DFT results

Hf2MoC3 (P-3m1), dilute Fe solute by r2SCAN meta-GGA → solution enthalpy ΔH_sol of iron 1.73 eV, Fe solution enthalpy at saturation 1.73 eV, Fe impurity relaxation volume Ω_rel 12.8 Å3